First-principles data

SrCa2WN4 [Pmn21] by GGA-PBEsol (remark: doubtful) -> hole mass (harmonic mean over directions) 1.691 m_e
intermetallic CdPd₂Zn [No. 225] by HSE06 -> calculated band gap 0.0 eV
SnHgAgLiS₃Te [No. 8] by TPSSh (remark: doubtful: it includes the strain energy of another functional's geometry) -> energy relative to the P1 order 39.41 meV/atom
zirconium tungsten germanide (Zr₂WGe₂) [No. 127] by r²SCAN -> density of states within about 0.2 eV of the Fermi level 0.274 states/eV per atom
intermetallic Mg₃LiAg₂ [No. 123] by r²SCAN -> volume 18 Å³/atom
In2AlPAs2 [P3m1] by r²SCAN -> energy of formation -0.4 eV/atom
In5P2AsSb2 [I-4m2] by r²SCAN -> energy of formation -0.3 eV/atom
silver gold bismuth oxide (AgAu₃Bi₄O₈) [No. 44] by HSE06 -> calculated band gap 2.2 eV
AlBN2 [P3m1] by GGA-PBEsol -> static permittivity 10
intermetallic CoCu₆ [No. 69] by MACE-MPA-0 (machine-learned potential) (remark: without LO-TO splitting) -> top optical phonon 239 cm-1
intermetallic Ca₂NiAu₃Ga₄ [No. 115], +3.6% equibiaxial strain in (100), other strain components zero by HISS (remark: doubtful) -> energy relative to the unstrained cell 26.62 meV/atom
Zn₂Cd₂SSe₃ [No. 160] by r²SCAN -> lattice constant a 4.104 Å, lattice constant c 40.91 Å, density 5.214 g/cm³, mean distance to the nearest neighbour 2.499 Å
Mg2MnGa3 [R-3m] by r2SCAN+rVV10 -> density of states within about 0.4 eV of the Fermi level 0.302 states/eV per atom, largest spin moment on one atom 3.162 μB
iron nickel sulfide (FeNi₃S₄) [No. 215] by r²SCAN (remark: doubtful) -> lowest optical phonon at the zone centre (negative if imaginary) 119.8 cm⁻¹
intermetallic BaCoGa₆ [No. 123], at 10 GPa by r²SCAN -> density of states within about 0.2 eV of the Fermi level 0.414 states/eV per atom
TiNAt [No. 59], in the unit cell of HfNAt by rev-vdW-DF2 -> bulk modulus 18 GPa